Q: What does DFT-PBEsol give for a dilute Mn solute in Hf3 N4 Sc2 (P-3m1)?
A: The manganese heat of solution is 1.68 eV, the dissolution energy of manganese at saturation is 2.01 eV and the Mn impurity relaxation volume Ω_rel is -6.9 Å³.

Task: estimate the DFT (r2SCAN) result for a dilute Mn solute in Rh1 Ru5 (Cm).
Answer: manganese heat of solution -0.20 eV, dissolution energy of manganese at saturation 0.65 eV and Mn impurity relaxation volume Ω_rel -0.1 Å³